DFT results

formula	symmetry	system	theory	remark	result
Pb3Sn2SeTe4	Imm2, no. 44	-	DFT (LDA)	doubtful: the gap is so narrow that the bands may be inverted	harmonic average of the effective mass of holes over crystal directions 0.083 m_0
K2MnCl4Br2	I4/mmm, no. 139	-	r2SCAN+rVV10	doubtful	harmonic average of the effective mass of holes over crystal directions 1.373 m_0
Cd4OSe2S	Pc, no. 7	-	DFT-PBEsol	-	harmonic average of the effective mass of holes over crystal directions 0.164 m_0; ΔH_mix relative to Cd4OS3 (Pmn21) and Cd4OSe3 (Pmn21) -0.231 meV atom⁻¹
CsTiSe2	C2/c, no. 15	-	r2SCAN+rVV10	doubtful	harmonic average of the effective mass of holes over crystal directions 3.791 m_0
ordered RbLiZn0.5Cd0.5Se2	C222, no. 21	-	DFT-PBEsol	-	harmonic average of the effective mass of holes over crystal directions 0.554 m_0; VRH shear modulus G 15.31 GPa; modulus of elasticity (Hill average) 38.45 GPa; highest Γ-point phonon frequency of the simulation cell 366.9 1/cm; ΔH_mix relative to RbLiZnSe2 (I-4m2) and RbLiCdSe2 (I-4m2) -2.806 meV atom⁻¹; Poisson's ratio (Hill) 0.256
Si2Te2I	P-1, no. 2	-	r2SCAN+D3(BJ)	-	harmonic average of the effective mass of holes over crystal directions 0.517 m_0
Ba2LiAgHfS5	P-1, no. 2	-	optB88-vdW	-	harmonic average of the effective mass of holes over crystal directions 0.740 m_0
Sn2HfF8	C2/m	sheet, 1 layer	rVV10	doubtful	harmonic average of the effective mass of holes over crystal directions 1.795 m_0
KRb3Li4Te4	I4mm	-	optB88-vdW	doubtful	harmonic average of the effective mass of holes over crystal directions 0.729 m_0
TlBO3	R-3c, no. 167	-	DFT-PBEsol	-	harmonic average of the effective mass of holes over crystal directions 1.390 m_0
NaAlSn2O6	R3	-	DFT-r2SCAN	-	harmonic average of the effective mass of holes over crystal directions 3.151 m_0
Sr2Sc2O5	C2/m, no. 12	-	r2SCAN+rVV10	-	harmonic average of the effective mass of holes over crystal directions 1.400 m_0